Simulation summary

1. Fe2PdAl2B2 (space group Cmmm), biaxial ε∥ = -0.8%, (001) plane: PBEsol unit cell dimension a 2.853 Å, lattice parameter b 17.76 Å, c lattice constant 2.834 Å, density ρ 6.792 g/cc, nearest-neighbor distance averaged over all atoms 2.119 Å, minimum distance from Pd to its nearest neighbors 2.618 Å